DFT results

NaSbTe₂ (R3m, No. 160) by PBEsol (remark: without LO-TO splitting) -> highest zone-center phonon 167 cm-1
Al₂La₆O (Fm3̄m, No. 225) by HSE06 (remark: without LO-TO splitting) -> highest zone-center phonon 303 cm-1
ZnRbAs (P6₃/mmc, No. 194) by vdW-DF-cx (remark: without LO-TO splitting) -> highest zone-center phonon 243 cm-1
Ga₂InBAs₄ (R3m, No. 160), (0001) in-plane biaxial strain of -2.4%, no out-of-plane cell relaxation by PET-MAD-S 1.6 (machine-learned potential) (remark: without LO-TO splitting) -> highest zone-center phonon 638 cm-1
Nb₂TaTi (F4̄3m, No. 216) by PET-OMAD-S (machine-learned potential) (remark: without LO-TO splitting) -> highest zone-center phonon 218 cm-1
Sn4STe3 (R-3m), -1% uniaxial strain along [11-20] by PET-OMAD-S (machine-learned potential) (remark: without LO-TO splitting) -> highest zone-center phonon 181 cm-1
hexagonal hafnium diboride, (101̄0) in-plane biaxial strain of +2.25%, no out-of-plane cell relaxation by PET-MAD-S 1.6 (machine-learned potential) (remark: without LO-TO splitting) -> highest zone-center phonon 750 cm-1
PtPd₂MnO₆ (Cmmm, No. 65), +0.75% biaxial strain parallel to (001) by MACE-MPA-0 (machine-learned potential) (remark: without LO-TO splitting) -> highest zone-center phonon 609 cm-1
CuTaTi (P4/nmm, No. 129), at p = 6 GPa by SevenNet-l3i5 (machine-learned potential) (remark: without LO-TO splitting) -> highest zone-center phonon 259 cm-1
vanadium monosulfide (VS) (Pnma, No. 62), sheared by +0.75% between the [001] and [100] axes by r2SCAN (remark: without LO-TO splitting) -> highest zone-center phonon 408 cm-1
Pb₃Ge₂Se₂Te₃ (R3m, No. 160) by PBEsol (remark: without LO-TO splitting) -> highest zone-center phonon 159 cm-1
Ge7C (Cm) by PBEsol (remark: without LO-TO splitting) -> highest zone-center phonon 615 cm-1
Mo₂ZrHfSi₂ (Cm, No. 8) by PBEsol (remark: without LO-TO splitting) -> highest zone-center phonon 415 cm-1
Cd4Zn3S6Se (R3m), at 4 GPa by MACE-MPA-0 (machine-learned potential) (remark: without LO-TO splitting) -> highest zone-center phonon 339 cm-1
Au2HgGeS2Te2 (C2) by MACE-MPA-0 (machine-learned potential) (remark: doubtful: it relaxed to a cell whose proportions differ from the given one's by over 8%; without LO-TO splitting) -> highest zone-center phonon 315 cm-1
Nb3Hg (Pm-3n) by SevenNet-0 (machine-learned potential) (remark: without LO-TO splitting) -> highest zone-center phonon 171 cm-1